Simulation summary

At the PBEsol level, FeCu₄Pd₄ (I4/mmm, no. 139) shows a density of states within about 0.4 eV of the Fermi level of 0.611 states/eV per atom, a spin polarisation near the Fermi level of -44.04 % and a largest spin moment on one atom of 3.125 μB.